Compound	Space group	Functional	Remark	Highest-frequency Γ mode without LO–TO splitting [cm⁻¹]
SrNi2In2	C2/m	MACE-MPA-0 (machine-learned potential)	without LO-TO splitting	183